Calculations on V_GaH_2 near the interface of amorphous HfO₂ on amorphous InGa₃Zn₂O₈ (a-InGa₃Zn₂O₈ side of interface 1, d = 3.0 Å) with r²SCAN (remark: one site in one model; includes a wider rearrangement of the stack; the passivant doesn't stay bonded at the defect; an unsure charge correction; not checked against measurements) yield an interstitial-H binding energy (positive if bound) relative to 2 separate H_i 4.9 Å into amorphous InGa₃Zn₂O₈, Fermi energy at the a-InGa₃Zn₂O₈ gap center of 0.20 eV.